RuAl(110) with 6.0 Cl per nm² on its terrace, etch step *RuCl3 + *Cl → RuCl4(g) (the Ru is an adatom, and takes Cl from the terrace), 1.00 nm² cell by r2SCAN+rVV10 (remark: r2SCAN+rVV10's magnetism here may be an artefact; the saddle may be that of another motion) => interatomic Ru-Cl distance in the activated complex (bond made by the reaction) 3.29 Å, Ru-Cl distance at the transition state, a bond that the reaction breaks, shorter of two 2.66 Å, r‡(Ru-Cl), longer of two cleaved bonds 2.66 Å, aluminum-chlorine distance in the transition-state geometry, for the bond that breaks 2.55 Å, minimum possible magnitude of the TS imaginary frequency 78 cm^-1